Within r2SCAN meta-GGA, NbPt2V in #65 is found to have a states at Fermi level with spin-orbit coupling of 0.61 per eV per atom and a cohesive energy with spin-orbit coupling of 5.96 eV/atom.